bixbyite indium oxide in Ia-3, interstitial lithium, in the growth that favours it most; r2SCAN with HSE06 band edges; energy of formation for net charge +1 with the electron chemical potential at the VBM -2.06 eV; energy of formation for net charge 0 with the electron chemical potential at the VBM 0.51 eV